Computed values

HSE run on Ca-substituted wurtzite ZnS (8.33% cation-site substitution), cell and ions relaxed to zero stress, single Zn44Ca4S48 SQS cell (remark: not checked against measurements) finished: electromechanical coupling kt² = 2.2 %
GGA-PBEsol run on wurtzite Zn0.67Mg0.33O with Ca on 16.7% of the cation sites, stress-free, one quasi-random Zn24Mg16Ca8O48 cell (remark: not checked against measurements) finished: electromechanical coupling kt² = 21.4 %